Task: estimate the HISS result for F on O's site in amorphous In-Ga oxide (In:Ga = 1:5) (at an O site originally bonded to Ga at 1.89 Å, Ga at 1.93 Å, Ga at 2.06 Å, Ga at 2.28 Å, Fermi level at the conduction band minimum, against ½F2 and ½O2) (remark: a learned potential made the glass; not checked against measurements; one site in one model; includes a lasting rearrangement of the glass).
Answer: formation energy (charge +1) -0.71 eV and formation energy (charge -1) 0.62 eV

Q: What does PBEsol ΔSCF on r²SCAN+rVV10 geometries give for a C atom (in C8H10O2Ru; bonded to O and Ru, and to 3 Ru of the surface; one of 2 alike) of the adsorbed product of the step Ru(dmbd)(CO)3 → Ru(dmbd)(CO)2* + CO* (dmbd = 2,3-dimethylbutadiene) on adsorbate-free Ru(0001) (coverage = 0.99/nm2) (remark: not checked against measurements; the product may have lower forms)?
A: The core-level C 1s binding-energy shift (relative to C bonded to O and Ru in gaseous Ru(dmbd)(CO)3, after adding the adsorbate-free surface's work function) is -2.44 eV.